- a-MgAl2O4, one H2O molecule, at the bottleneck in one periodic cell, closest contact 1.47 Å between H of the gas and O of the glass, opening centred 1.09 Å from the nearest atom of the undisturbed structure: PBE0-D3(BJ) on r²SCAN+rVV10 geometries (remark: not checked against measurements; a learned potential made the glass; bonds of the glass change; for the intact gas, which may also react with the glass; the gas reacts beyond the saddle) barrier to permeation (highest point of the easiest path through the glass, relative to the free gas) 2.29 eV, barrier to diffusion (highest point of the easiest path through the glass, relative to the lowest site) 2.57 eV
- a-GeSe2, one N2 molecule, at the bottleneck in one periodic cell, closest contact 3.01 Å between N of the gas and Se of the glass, opening centred 2.02 Å from the nearest atom of the undisturbed structure: PBE0-D3(BJ) on r²SCAN+rVV10 geometries (remark: not checked against measurements; a learned potential made the glass) barrier to permeation (highest point of the easiest path through the glass, relative to the free gas) 0.66 eV, barrier to diffusion (highest point of the easiest path through the glass, relative to the lowest site) 0.83 eV
- a-GeS2, one Kr atom, at one cell's bottleneck, in a ring of 12 Ge and 12 S atoms, centred 2.74 Å from the nearest atom of the undisturbed glass, closest contact Kr to S 3.21 Å: r²SCAN on r²SCAN+rVV10 geometries (remark: not checked against measurements; a learned potential made the glass) barrier to permeation (highest point of the easiest path through the glass, relative to the free gas) 0.57 eV, barrier to diffusion (highest point of the easiest path through the glass, relative to the lowest site) 0.67 eV
- a-TiSi2O6, one CO molecule: r²SCAN+rVV10 (remark: not checked against measurements; a learned potential made the glass) barrier to permeation (highest point of the easiest path through the glass, relative to the free gas, median over 5 cells) 0.92 eV, barrier to permeation with zero-point energy (highest point of the easiest path through the glass, relative to the free gas, median over 5 cells) 0.98 eV